{"compound": "magnesium zinc telluride MgZn2Te3", "system": "thin film exposing the (100) face, film thickness ~11 Å, {110}-oriented with respect to the parent cubic axes", "method": "PBE+D4", "ionization potential [eV]": 5.33}
{"compound": "monteponite (CdO)", "system": "(110) slab, 6.7 Å thin film", "method": "DFT-HSE06", "ionization potential [eV]": 5.73}
{"compound": "AgLaOS(100) surface", "space_group": "P4/nmm, No. 129", "system": "4.1 Å thin film", "method": "DFT-PBEsol", "ionization potential [eV]": 4.69}
{"compound": "KSbS2(001) surface", "space_group": "C2/c, No. 15", "system": "11.9 Å thin film", "method": "PBE+D3(BJ)", "ionization potential [eV]": 4.86}